Simulation summary

[r²SCAN] OsSi2 [Cmce, no. 64]: nearest-neighbour bond length d(Os–Si) = 2.45 Å
[r²SCAN] LiUHfS4 [Imma, no. 74]: nearest-neighbour bond length d(Li–S) = 2.45 Å, nearest-neighbour bond length d(Hf–S) = 2.55 Å, nearest-neighbour bond length d(U–S) = 2.75 Å
[r2SCAN+rVV10] EuSn2Br6 [R-3m]: nearest-neighbour bond length d(Eu–Br) = 3.00 Å, nearest-neighbour bond length d(Sn–Br) = 3.00 Å
[r²SCAN] Ti2Zn2Al7 [C2/m, no. 12]: nearest-neighbour bond length d(Zn–Al) = 2.56 Å, nearest-neighbour bond length d(Ti–Al) = 2.64 Å
[r²SCAN] Ti2Ni4Cu3 [P-3m1]: nearest-neighbour bond length d(Ni–Cu) = 2.47 Å, nearest-neighbour bond length d(Ti–Ni) = 2.48 Å
[r2SCAN+U] Sr2VMoO6 [P2/m, no. 10]: nearest-neighbour bond length d(Mo–O) = 1.90 Å, nearest-neighbour bond length d(V–O) = 1.96 Å, nearest-neighbour bond length d(Sr–O) = 2.71 Å
[r²SCAN] Sc6SbTe2 [Pnma, no. 62]: nearest-neighbour bond length d(Sc–Te) = 2.87 Å, nearest-neighbour bond length d(Sc–Sb) = 2.90 Å
[r2SCAN+rVV10] Rb3ScPu2Te6 [C2/m]: nearest-neighbour bond length d(Sc–Te) = 2.98 Å, nearest-neighbour bond length d(Pu–Te) = 3.14 Å, nearest-neighbour bond length d(Rb–Te) = 3.58 Å